{"compound": "dangling-bond center Ga2In≡As• with added H near the interface of Al2O3-capped In0.5Ga0.5As(110)", "system": "1.0 Å deep in In0.5Ga0.5As from interface 2, the bottom (110) face of In0.5Ga0.5As in contact with Al2O3", "method": "r2SCAN meta-GGA", "remark": "one site in one model; shallow levels aren't counted; a lower structure may be missing", "defect charge q stable over the whole In0.5Ga0.5As bandgap [e]": 0.00}